1. TeMoO6 [P4mm]: PBEsol (remark: doubtful) average Te-site bond length (5 nearest neighbors) 1.903 angstrom